DFT-r2SCAN run on Mo5Si3 (molybdenum silicide) (I4/mcm), W5Si3 prototype, [100] tensile loading, all other stresses zero finished: elastic modulus E in the small-strain limit = 364 GPa
DFT-r2SCAN run on InN (P63mc), wurtzite structure, in tension along [2-1-10], other stresses relaxed finished: elastic modulus E in the small-strain limit = 158 GPa